GaAl4Sb5 in Cm, No. 8, neutral Sb antisite on the Al site (Sb_Al) (site 2 of 2), supercell size: 50 atoms, reference: pure elements / PBEsol / defect formation energy: 1.61 eV
Ga5As4Sb in Imm2, No. 44 / PBE+D3 (remark: doubtful: the gap is so narrow that the bands may be crossed or inverted) / calculated smallest direct gap: 0.045 eV
Ti8C3N in C222, No. 21 / PBEsol / density of states within about 0.4 eV of the Fermi level: 0.667 states/eV per atom / energy of mixing from Ti2N and Ti2C in the I41/amd structure: -5.247 meV/atom
SrHfO3 (strontium hafnium oxide) in Pnma, No. 62, neutral H interstitial (H_i), 40-atom host supercell / r2SCAN / largest shift of a host atom: 0.151 Å
HfTi2NbSi8 in Pm, No. 6, neutral missing Si atom (v_Si) (site 7 of 8), 24-atom host supercell / r2SCAN / mean outward shift of the defect site's first shell of neighbours: -0.010 Å / largest shift of a host atom: 0.106 Å
Zn6Se3Te2S in P1, No. 1 / PBE+rVV10L+U (remark: doubtful: it includes the strain energy of another functional's geometry) / energy of mixing from Zn2SeTe and Zn2SeS in the P2 structure: 12.35 meV/atom
ZrV2N3(10-10) surface in P-3m1, No. 164, 10.5 Å thick film / vdW-DF2 / density of states within about 0.2 eV of the Fermi level: 0.570 states/eV per atom
BaCuNiAs2(100) surface in I-4m2, No. 119, 8.4 Å thick film / SevenNet-l3i5 (machine-learned potential) / surface energy: 0.43 J/m²
BaHCl (barium hydride chloride) in P4/nmm, No. 129, (100) surface plane, 8.7 Å thick film / PBEsol / ionization potential: 4.80 eV
SnBiSbTe4, neutral Bi antisite on the Sb site (Bi_Sb) in a sheet, 28-atom host supercell / LAK (remark: doubtful) / ionization potential: 4.84 eV
Pt3PdSi4 in Pm, No. 6, neutral Pd antisite on the Si site (Pd_Si) (site 3 of 4), supercell size: 32 atoms, reference: pure elements / PBEsol (remark: doubtful) / defect formation energy: 0.27 eV
Sn3Ge5S3Se5 in Pm, sheet, 2 layers / rev-vdW-DF2 / mean distance to the nearest neighbour: 2.570 Å / height between the outermost atoms: 19.54 Å / mean spacing of the layers: 11.13 Å